Calculated properties

HSEsol run on sodium zinc arsenate [I-4] finished: calculated band gap = 4.92 eV
r²SCAN run on ordered Zn0.5Mg0.5Se [P1] finished: calculated band gap = 2.40 eV
HSE06+D3 run on Si2HCl5 [P21/c], +2.4% uniaxial strain along [001] finished: calculated band gap = 6.15 eV
LDA run on In2C3P6 [Cmmm] finished: calculated band gap = 0.00 eV
HSE06 run on SrCoZnGa2 [P4/mmm] finished: calculated band gap = 0.00 eV
r²SCAN run on Cu4AsN7 [R3] finished: calculated band gap = 0.00 eV
r²SCAN run on Mn3Cu3Se8 [R-3m], spins 120° order finished: calculated band gap = 0.00 eV
HSE06 run on TaV7 [I4/mmm] finished: calculated band gap = 0.00 eV
HSE06 run on Zr2TiCo3Cu6 [Fmmm] finished: calculated band gap = 0.00 eV
DD-RSH-CAM+SOC run on monoclinic tungsten trioxide [P21/c], +1.5% biaxial strain in (010), no Poisson relaxation finished: calculated band gap = 3.20 eV [experiment: WO3 (P21/c): band gap 2.6 eV (n-type)]
r²SCAN+D3(BJ) run on Ca5Au4Mg [P4/mmm], -1.2% [001] uniaxial strain finished: calculated band gap = 0.00 eV
DSH run on silica [P6322], -2.4% [11-20] uniaxial strain finished: calculated band gap = 10.58 eV [experiment: unstrained SiO2 (amorphous, fused silica): band gap 9.0 eV (298 K)]
HSE06 run on Sr4SbPBr2 [P21/m] finished: calculated band gap = 1.59 eV
HSE06 run on CrMnSb2O8 [Cmmm], shear strain of +2.25% between the [010] and [100] directions (remark: doubtful: the step to a band edge, which was taken from another method's bands, may not hold here) finished: calculated band gap = 1.99 eV
HSE06+D3 run on C5H14ClN3 [P21/c] finished: calculated band gap = 5.94 eV
LDA+U run on NaNCO [Cm] finished: calculated band gap = 4.52 eV